DFT results

| compound | case | functional | remark | result |
|---|---|---|---|---|
| freestanding (110)-oriented HfO$_{2}$ thin film 6 cation layers thick, cut from the ferroelectric orthorhombic Pca2_1 phase | c as the polar axis, unpassivated | r2SCAN+rVV10 | not checked against measurements | polar displacement in the middle of the film as a fraction of the bulk value, along the bulk displacement direction 94 %; in-plane cation–anion polar displacement magnitude δ$_{∥}$ at the film center 0.271 Å; magnitude of the out-of-plane cation off-centering relative to the anions at the slab center 0.000 Å |
| freestanding (100)-oriented ZrO$_{2}$ thin film 6 cation layers thick, cut from the ferroelectric orthorhombic Pca2_1 phase | polarization along c, HCl adsorbed on both sides, 2 per side per 26 Å² surface cell | r2SCAN+rVV10 | not checked against measurements | polar displacement in the middle of the film as a fraction of the bulk value, along the bulk displacement direction 94 %; in-plane cation–anion polar displacement magnitude δ$_{∥}$ at the film center 0.271 Å; magnitude of the out-of-plane cation off-centering relative to the anions at the slab center 0.000 Å |
| freestanding (111)-oriented Hf$_{0.5}$Zr$_{0.5}$O$_{2}$ thin film 5 cation layers thick, cut from the ferroelectric orthorhombic Pca2_1 phase | 1 F⁻ added at the positive polar surface and 1 F replacing O at the negative one per 91 Å², 1×2 in-plane supercell, polar c axis, Hf planes alternating with Zr planes | r2SCAN+rVV10 | not checked against measurements | polar displacement in the middle of the film as a fraction of the bulk value, along the bulk displacement direction 90 %; in-plane cation–anion polar displacement magnitude δ$_{∥}$ at the film center 0.233 Å; mid-film polar displacement δ$_{z}$ (cations relative to anions, z toward the positive face) 0.121 Å |